Relaxed structures from a DFT study of C2H6 adsorbed on hydroxylated monoclinic HfO2(001), with 7.6 bridging OH per nm²

They can include metastable forms and reference structures, such as a clean host or a free molecule. Learned potentials proposed many of the starting structures, and made any amorphous part.

A slab (C2H22Hf32O72), relaxed in r2SCAN+rVV10 with the first 36 atoms held:
128
Lattice="10.179 0 0 0 10.3684 0 0 0 32" pbc="T T F"
H 3.292 1.962 5
H 8.381 1.962 5.001
H 3.289 7.146 5
H 8.379 7.145 5
O 3.831 1.323 5.473
O 8.92 1.323 5.473
O 3.829 6.508 5.472
O 8.919 6.507 5.472
H 0.565 0.193 5.641
H 5.654 0.192 5.641
H 0.564 5.377 5.64
H 5.653 5.374 5.643
O 4.339 3.885 5.775
O 9.429 3.885 5.775
O 4.34 9.069 5.774
O 9.429 9.069 5.774
O 1.188 0.791 6.1
O 6.277 0.791 6.099
O 1.187 5.975 6.099
O 6.276 5.973 6.1
Hf 2.993 4.966 6.691
Hf 8.083 4.966 6.691
Hf 2.994 10.15 6.691
Hf 8.083 10.15 6.691
Hf 5.069 2.405 6.925
Hf 10.159 2.406 6.925
Hf 5.069 7.59 6.924
Hf 10.158 7.59 6.924
O 1.733 3.438 7.218
O 6.823 3.437 7.218
O 1.733 8.621 7.218
O 6.823 8.621 7.218
O 3.591 1.225 8.029
O 8.681 1.225 8.029
O 3.591 6.409 8.028
O 8.681 6.409 8.028
O 4.034 3.887 8.312
O 9.123 3.887 8.312
O 4.034 9.072 8.312
O 9.123 9.071 8.313
O 0.815 1.643 8.834
O 5.905 1.643 8.835
O 0.815 6.827 8.834
O 5.904 6.828 8.835
Hf 2.463 2.771 9.202
Hf 7.552 2.772 9.202
Hf 2.463 7.955 9.202
Hf 7.551 7.956 9.203
Hf 4.701 0.217 9.656
Hf 9.789 0.218 9.656
Hf 4.699 5.402 9.655
Hf 9.788 5.402 9.655
O 1.296 4.257 9.947
O 6.386 4.258 9.946
O 1.297 9.442 9.946
O 6.388 9.442 9.95
O 3.13 1.326 10.597
O 8.218 1.327 10.598
O 3.129 6.511 10.597
O 8.218 6.511 10.598
O 3.62 3.839 10.876
O 8.711 3.838 10.876
O 3.623 9.022 10.877
O 8.712 9.024 10.882
O 0.362 0.904 11.532
O 5.452 0.902 11.535
O 0.361 6.089 11.533
O 5.451 6.088 11.533
Hf 2.054 4.948 11.818
Hf 7.144 4.949 11.819
Hf 2.054 10.13 11.818
Hf 7.147 10.133 11.825
Hf 4.284 2.398 12.27
Hf 9.376 2.398 12.273
Hf 4.29 7.584 12.273
Hf 9.376 7.583 12.275
O 0.857 3.51 12.628
O 5.946 3.509 12.623
O 0.862 8.687 12.623
O 5.955 8.689 12.627
O 2.706 1.279 13.168
O 7.803 1.284 13.173
O 2.714 6.463 13.17
O 7.799 6.467 13.173
O 3.17 3.945 13.438
O 8.259 3.949 13.436
O 3.173 9.128 13.439
O 8.266 9.137 13.453
O 4.99 1.761 14.264
O 10.086 1.758 14.271
O 5.001 6.943 14.274
O 10.092 6.934 14.269
Hf 1.678 2.761 14.541
Hf 6.76 2.76 14.537
Hf 1.679 7.94 14.54
Hf 6.768 7.946 14.547
Hf 3.745 0.214 14.788
Hf 8.831 0.223 14.812
Hf 3.747 5.398 14.79
Hf 8.835 5.394 14.791
O 0.482 4.394 15.341
O 5.571 4.399 15.338
O 0.482 9.567 15.325
O 5.57 9.587 15.33
O 2.401 1.296 15.716
O 7.433 1.273 15.705
O 2.4 6.475 15.718
O 7.489 6.473 15.719
H 1.102 5.001 15.794
H 6.194 5.006 15.788
H 1.093 10.168 15.795
H 6.191 10.219 15.753
O 2.92 3.849 15.996
O 8.014 3.832 15.988
O 2.917 9.034 15.999
O 8.007 9.028 16.01
H 3.46 3.2 16.454
H 8.545 3.196 16.474
H 3.457 8.386 16.458
H 8.55 8.372 16.453
H 10.149 1.656 16.955
H 9.175 0.342 17.675
C 9.838 1.182 17.895
H 1.475 0.015 18.122
H 9.236 1.914 18.44
C 0.883 0.739 18.683
H 1.534 1.586 18.906
H 0.592 0.279 19.628

A slab (C2H22Hf32O72), relaxed in r2SCAN+rVV10 with the first 36 atoms held:
128
Lattice="10.179 0 0 0 10.3684 0 0 0 32" pbc="T T F"
H 3.292 1.962 5
H 8.381 1.962 5.001
H 3.289 7.146 5
H 8.379 7.145 5
O 3.831 1.323 5.473
O 8.92 1.323 5.473
O 3.829 6.508 5.472
O 8.919 6.507 5.472
H 0.565 0.193 5.641
H 5.654 0.192 5.641
H 0.564 5.377 5.64
H 5.653 5.374 5.643
O 4.339 3.885 5.775
O 9.429 3.885 5.775
O 4.34 9.069 5.774
O 9.429 9.069 5.774
O 1.188 0.791 6.1
O 6.277 0.791 6.099
O 1.187 5.975 6.099
O 6.276 5.973 6.1
Hf 2.993 4.966 6.691
Hf 8.083 4.966 6.691
Hf 2.994 10.15 6.691
Hf 8.083 10.15 6.691
Hf 5.069 2.405 6.925
Hf 10.159 2.406 6.925
Hf 5.069 7.59 6.924
Hf 10.158 7.59 6.924
O 1.733 3.438 7.218
O 6.823 3.437 7.218
O 1.733 8.621 7.218
O 6.823 8.621 7.218
O 3.591 1.225 8.029
O 8.681 1.225 8.029
O 3.591 6.409 8.028
O 8.681 6.409 8.028
O 4.034 3.887 8.312
O 9.123 3.887 8.312
O 4.034 9.071 8.312
O 9.123 9.071 8.313
O 0.815 1.643 8.834
O 5.905 1.642 8.834
O 0.815 6.827 8.834
O 5.904 6.827 8.834
Hf 2.463 2.771 9.202
Hf 7.552 2.772 9.203
Hf 2.463 7.955 9.202
Hf 7.551 7.956 9.204
Hf 4.701 0.217 9.656
Hf 9.789 0.218 9.655
Hf 4.699 5.402 9.655
Hf 9.788 5.402 9.655
O 1.296 4.257 9.948
O 6.386 4.258 9.947
O 1.297 9.442 9.946
O 6.388 9.442 9.95
O 3.131 1.327 10.596
O 8.219 1.327 10.598
O 3.129 6.511 10.597
O 8.219 6.512 10.598
O 3.621 3.84 10.876
O 8.711 3.839 10.877
O 3.624 9.023 10.878
O 8.712 9.024 10.882
O 0.363 0.905 11.532
O 5.453 0.904 11.534
O 0.362 6.09 11.532
O 5.452 6.09 11.532
Hf 2.054 4.949 11.819
Hf 7.145 4.949 11.819
Hf 2.054 10.13 11.819
Hf 7.148 10.134 11.825
Hf 4.285 2.398 12.27
Hf 9.377 2.399 12.273
Hf 4.291 7.585 12.273
Hf 9.377 7.584 12.275
O 0.857 3.512 12.629
O 5.945 3.511 12.624
O 0.862 8.688 12.624
O 5.954 8.692 12.629
O 2.707 1.279 13.168
O 7.804 1.284 13.173
O 2.715 6.464 13.17
O 7.8 6.467 13.173
O 3.171 3.946 13.439
O 8.259 3.949 13.437
O 3.173 9.128 13.439
O 8.267 9.138 13.453
O 4.992 1.76 14.263
O 10.088 1.758 14.269
O 5.002 6.942 14.273
O 10.093 6.934 14.269
Hf 1.679 2.761 14.541
Hf 6.76 2.761 14.538
Hf 1.679 7.94 14.54
Hf 6.769 7.947 14.548
Hf 3.746 0.214 14.788
Hf 8.832 0.223 14.812
Hf 3.748 5.398 14.791
Hf 8.836 5.394 14.791
O 0.481 4.394 15.344
O 5.57 4.398 15.341
O 0.482 9.569 15.325
O 5.568 9.585 15.334
O 2.404 1.297 15.715
O 7.436 1.276 15.706
O 2.401 6.476 15.718
O 7.491 6.475 15.72
H 1.101 5 15.798
H 6.192 5.004 15.793
H 1.093 10.17 15.795
H 6.189 10.214 15.76
O 2.919 3.849 15.998
O 8.011 3.835 15.99
O 2.916 9.034 16
O 8.007 9.03 16.011
H 3.459 3.2 16.454
H 8.542 3.2 16.478
H 3.456 8.388 16.461
H 8.55 8.373 16.453
H 10.161 1.637 16.931
H 9.178 0.372 17.713
C 9.875 1.194 17.893
H 1.482 10.343 18.089
H 9.318 1.958 18.441
C 0.935 0.736 18.647
H 1.621 1.567 18.815
H 0.666 0.317 19.618

A slab (C2H22Hf32O72), relaxed in r2SCAN+rVV10 with the first 36 atoms held:
128
Lattice="10.179 0 0 0 10.3684 0 0 0 32" pbc="T T F"
H 3.292 1.962 5
H 8.381 1.962 5.001
H 3.289 7.146 5
H 8.379 7.145 5
O 3.831 1.323 5.473
O 8.92 1.323 5.473
O 3.829 6.508 5.472
O 8.919 6.507 5.472
H 0.565 0.193 5.641
H 5.654 0.192 5.641
H 0.564 5.377 5.64
H 5.653 5.374 5.643
O 4.339 3.885 5.775
O 9.429 3.885 5.775
O 4.34 9.069 5.774
O 9.429 9.069 5.774
O 1.188 0.791 6.1
O 6.277 0.791 6.099
O 1.187 5.975 6.099
O 6.276 5.973 6.1
Hf 2.993 4.966 6.691
Hf 8.083 4.966 6.691
Hf 2.994 10.15 6.691
Hf 8.083 10.15 6.691
Hf 5.069 2.405 6.925
Hf 10.159 2.406 6.925
Hf 5.069 7.59 6.924
Hf 10.158 7.59 6.924
O 1.733 3.438 7.218
O 6.823 3.437 7.218
O 1.733 8.621 7.218
O 6.823 8.621 7.218
O 3.591 1.225 8.029
O 8.681 1.225 8.029
O 3.591 6.409 8.028
O 8.681 6.409 8.028
O 4.034 3.887 8.313
O 9.123 3.887 8.312
O 4.034 9.072 8.312
O 9.123 9.072 8.312
O 0.815 1.644 8.835
O 5.905 1.642 8.834
O 0.814 6.828 8.835
O 5.904 6.827 8.834
Hf 2.463 2.772 9.203
Hf 7.552 2.771 9.202
Hf 2.463 7.955 9.202
Hf 7.552 7.955 9.203
Hf 4.7 0.217 9.656
Hf 9.789 0.218 9.655
Hf 4.699 5.402 9.655
Hf 9.789 5.402 9.655
O 1.298 4.259 9.946
O 6.386 4.258 9.947
O 1.299 9.444 9.945
O 6.387 9.442 9.948
O 3.13 1.327 10.597
O 8.219 1.327 10.598
O 3.129 6.511 10.597
O 8.219 6.511 10.597
O 3.622 3.838 10.878
O 8.712 3.838 10.876
O 3.623 9.023 10.877
O 8.712 9.023 10.878
O 0.361 0.902 11.534
O 5.452 0.904 11.534
O 0.36 6.085 11.535
O 5.452 6.088 11.534
Hf 2.055 4.947 11.819
Hf 7.145 4.947 11.819
Hf 2.055 10.132 11.819
Hf 7.146 10.132 11.821
Hf 4.287 2.399 12.274
Hf 9.377 2.4 12.272
Hf 4.288 7.584 12.273
Hf 9.377 7.583 12.273
O 0.862 3.504 12.623
O 5.948 3.509 12.627
O 0.864 8.686 12.619
O 5.95 8.692 12.627
O 2.711 1.279 13.171
O 7.802 1.282 13.172
O 2.713 6.463 13.17
O 7.8 6.465 13.171
O 3.173 3.945 13.441
O 8.262 3.947 13.437
O 3.173 9.13 13.44
O 8.264 9.133 13.442
O 4.999 1.757 14.27
O 10.088 1.76 14.27
O 5 6.943 14.273
O 10.088 6.944 14.27
Hf 1.679 2.761 14.543
Hf 6.768 2.76 14.544
Hf 1.679 7.943 14.539
Hf 6.768 7.946 14.546
Hf 3.747 0.213 14.791
Hf 8.835 0.218 14.794
Hf 3.747 5.399 14.792
Hf 8.835 5.399 14.789
O 0.487 4.407 15.323
O 5.569 4.397 15.339
O 0.485 9.582 15.314
O 5.572 9.584 15.339
O 2.404 1.295 15.719
O 7.472 1.284 15.717
O 2.398 6.478 15.718
O 7.488 6.478 15.718
H 1.104 5.014 15.781
H 6.19 5.001 15.795
H 1.095 10.183 15.787
H 6.194 10.2 15.78
O 8.008 3.846 15.989
O 2.916 3.851 16
O 2.915 9.033 15.999
O 8.014 9.032 15.999
H 3.456 3.203 16.459
H 8.529 3.22 16.498
H 3.45 8.384 16.462
H 8.556 8.384 16.455
H 10.166 2.167 16.994
H 9.358 10.364 18.01
H 0.948 0.078 18.053
C 10.152 2.018 18.079
C 0.032 0.538 18.429
H 9.245 2.483 18.475
H 0.831 2.563 18.474
H 0.009 0.393 19.51

A slab (C2H22Hf32O72), relaxed in r2SCAN+rVV10 with the first 36 atoms held:
128
Lattice="10.179 0 0 0 10.3684 0 0 0 32" pbc="T T F"
H 3.292 1.962 5
H 8.381 1.962 5.001
H 3.289 7.146 5
H 8.379 7.145 5
O 3.831 1.323 5.473
O 8.92 1.323 5.473
O 3.829 6.508 5.472
O 8.919 6.507 5.472
H 0.565 0.193 5.641
H 5.654 0.192 5.641
H 0.564 5.377 5.64
H 5.653 5.374 5.643
O 4.339 3.885 5.775
O 9.429 3.885 5.775
O 4.34 9.069 5.774
O 9.429 9.069 5.774
O 1.188 0.791 6.1
O 6.277 0.791 6.099
O 1.187 5.975 6.099
O 6.276 5.973 6.1
Hf 2.993 4.966 6.691
Hf 8.083 4.966 6.691
Hf 2.994 10.15 6.691
Hf 8.083 10.15 6.691
Hf 5.069 2.405 6.925
Hf 10.159 2.406 6.925
Hf 5.069 7.59 6.924
Hf 10.158 7.59 6.924
O 1.733 3.438 7.218
O 6.823 3.437 7.218
O 1.733 8.621 7.218
O 6.823 8.621 7.218
O 3.591 1.225 8.029
O 8.681 1.225 8.029
O 3.591 6.409 8.028
O 8.681 6.409 8.028
O 4.034 3.887 8.313
O 9.123 3.887 8.312
O 4.034 9.071 8.312
O 9.123 9.071 8.313
O 0.815 1.643 8.834
O 5.905 1.642 8.834
O 0.815 6.827 8.834
O 5.905 6.827 8.834
Hf 2.463 2.771 9.203
Hf 7.552 2.771 9.203
Hf 2.463 7.955 9.202
Hf 7.552 7.955 9.203
Hf 4.7 0.218 9.656
Hf 9.789 0.218 9.655
Hf 4.699 5.402 9.655
Hf 9.789 5.402 9.655
O 1.297 4.258 9.948
O 6.386 4.257 9.948
O 1.298 9.442 9.947
O 6.386 9.441 9.949
O 3.13 1.327 10.597
O 8.219 1.327 10.597
O 3.13 6.511 10.597
O 8.219 6.511 10.597
O 3.622 3.84 10.879
O 8.712 3.839 10.877
O 3.623 9.023 10.878
O 8.712 9.023 10.879
O 0.363 0.905 11.531
O 5.453 0.906 11.533
O 0.362 6.089 11.533
O 5.453 6.091 11.533
Hf 2.055 4.948 11.821
Hf 7.145 4.948 11.82
Hf 2.055 10.132 11.82
Hf 7.146 10.133 11.822
Hf 4.287 2.399 12.273
Hf 9.378 2.4 12.272
Hf 4.289 7.584 12.274
Hf 9.377 7.584 12.274
O 0.86 3.509 12.627
O 5.947 3.512 12.628
O 0.86 8.691 12.624
O 5.949 8.695 12.63
O 2.71 1.28 13.171
O 7.803 1.283 13.171
O 2.713 6.464 13.171
O 7.8 6.466 13.172
O 3.172 3.945 13.443
O 8.261 3.948 13.438
O 3.172 9.129 13.441
O 8.263 9.133 13.445
O 5 1.756 14.266
O 10.091 1.756 14.265
O 5.002 6.941 14.273
O 10.09 6.941 14.27
Hf 1.679 2.761 14.546
Hf 6.767 2.76 14.543
Hf 1.678 7.944 14.541
Hf 6.768 7.947 14.548
Hf 3.749 0.214 14.789
Hf 8.833 0.218 14.797
Hf 3.746 5.4 14.793
Hf 8.835 5.398 14.791
O 0.483 4.403 15.332
O 5.568 4.395 15.342
O 0.481 9.578 15.326
O 5.57 9.582 15.341
O 2.412 1.299 15.719
O 7.465 1.283 15.713
O 2.4 6.48 15.719
O 7.492 6.48 15.72
H 1.101 5.008 15.791
H 6.189 4.997 15.8
H 1.092 10.173 15.804
H 6.191 10.199 15.783
O 8.009 3.845 15.991
O 2.916 3.853 16.004
O 2.914 9.037 16.001
O 8.012 9.035 16.005
H 3.458 3.203 16.456
H 8.535 3.216 16.492
H 3.447 8.39 16.468
H 8.554 8.381 16.453
H 10.077 1.896 16.89
C 10.167 1.884 17.982
H 1.3 0.16 18.061
H 0.755 2.619 18.232
H 9.763 10.131 18.22
H 9.215 2.223 18.398
C 0.352 0.494 18.485
H 0.45 0.487 19.571
